First-principles data

GGA-PBE gives TiSnSr2O6 (P4/mmm) a density of 5.576 g/cm³, a mean distance to the nearest neighbour of 2.145 Å, a lattice constant a of 4.031 Å, a lattice constant c of 8.024 Å and a mean distance from the Ti site to its 6 nearest neighbours of 1.988 Å.
DFT-LDA gives GeSi5C6 (P31m) (biaxially strained by +0.5% in the (10-10) plane) a hole mass (harmonic mean over directions) of 0.698 m_e, an energy relative to the unstrained cell of 0.909 meV/atom and a mean in-plane stress, positive in tension of 2.808 GPa.
GGA-PBE gives MgCdTe2 (P3m1) a calculated band gap of 1.24 eV.
DFT-LDA gives Al2AsSb (P3m1) a calculated band gap of 0.44 eV.
SevenNet-0 (machine-learned potential) predicts that CuSeO4 (cupric selenate) (Cmcm) has a volume of 12.7 Å³/atom.
GGA-PBEsol gives ZnCoSn2S4 (P4/mmm) a density of 4.376 g/cm³, a mean distance to the nearest neighbour of 2.341 Å, a lattice constant a of 4.422 Å, a lattice constant c of 9.510 Å and a mean distance from the Sn site to its 8 nearest neighbours of 3.046 Å.
r²SCAN predicts that an isolated sheet of ZrMo2O8 (zirconium(IV) molybdate) has a mean electron effective mass of 0.66 m_e.
GGA-PBEsol gives ZnCdO2 (P3m1) (remark: without LO-TO splitting) a highest zone-center phonon frequency of 535 cm-1.
LAK gives TiZrHfN3 (P3m1) a density of states within about 0.2 eV of the Fermi level of 0.343 states/eV per atom.
MACE-MPA-0 (machine-learned potential) predicts that Tl2Cs2Br3Cl3 (Fmm2) (-1.6% [010] uniaxial strain) has an energy relative to the unstrained cell of 0.744 meV/atom and a uniaxial stress, positive in tension of -0.391 GPa.
r²SCAN gives V3Na2S6Te (P-62m) a density of 3.808 g/cm³, a mean distance to the nearest neighbour of 2.447 Å, a lattice constant a of 5.598 Å, a lattice constant c of 8.335 Å and a mean distance from the Na site to its 2 nearest neighbours of 2.722 Å.
PET-OMat-S (machine-learned potential) gives SrSnS3 (Amm2) (at 1.5 GPa) a volume of 24.9 Å³/atom.
HSE predicts that anatase-type tin(IV) oxide (I41/amd) has a calculated smallest direct gap of 3.269 eV. When SnO2 (rutile, P42/mnm) is measured, the band gap is 3.7 eV (0 K).
GGA-PBEsol predicts that Pd2Pt2GeSi3 (Pm) has a lattice constant a of 5.588 Å, a lattice constant b of 3.571 Å, a lattice constant c of 6.031 Å, a density of 10.49 g/cm³, a mean distance to the nearest neighbour of 2.440 Å and a β of the conventional cell of 90.09 °.
GGA-PBE gives Y2PCl3 (P4/mmm) (biaxially strained by +0.75% in the (100) plane) a calculated band gap of 0.00 eV.
PET-MAD-S 1.6 (machine-learned potential) predicts that AlSb (aluminium antimonide) has a Vickers hardness (empirical estimate) of 3.969 GPa, a longitudinal speed of sound in a polycrystal of 4.536 km/s, a transverse speed of sound in a polycrystal of 2.509 km/s and an elastic Debye temperature of 269.1 K. Measurements on it find a Knoop hardness of 395 kgf/mm² (sphalerite, 25 g load), a longitudinal speed of sound of 4.91 km/s, a transverse speed of sound of 2.84 km/s and a Debye temperature of 292 K (referred to 0 K).
GGA-PBE predicts that HfTi3O8 (Cmmm) (+2% uniaxial strain along [100]) has a longest distance from Ti to its first shell of neighbours of 2.050 Å and a mean transverse strain of -0.246 %.
HSE predicts that a sheet of VTe2 (+1% biaxial strain in its plane) (remark: doubtful) has a net magnetic moment of 0.48 μB/atom.
MACE-MPA-0 (machine-learned potential) predicts that AlTi6SiC4 (P-6m2) has a volume of 12.4 Å³/atom.
r²SCAN gives SnWSi (Cm) a volume of 16.5 Å³/atom.
PET-OMAD-S (machine-learned potential) predicts that Al4GaSb5 (Imm2) (biaxially strained by -2.25% in the (010) plane) has an energy relative to the unstrained cell of 9.710 meV/atom and a mean in-plane stress, positive in tension of -2.399 GPa.
GGA-PBE predicts that B2NP (R3m) (+2% biaxial strain in the (0001) plane) has a volume of 9.2 Å³/atom.
PET-OMat-S (machine-learned potential) gives AlCuPt (I4mm) an elastic constant C11 of 136.8 GPa, an elastic constant C12 of 183.3 GPa, an elastic constant C13 of 145.9 GPa, an elastic constant C33 of 215.7 GPa and an elastic constant C44 of 84.83 GPa.
revPBE gives TiSiO4 (titanium orthosilicate) (Cmmm) a mean electron effective mass of 0.81 m_e.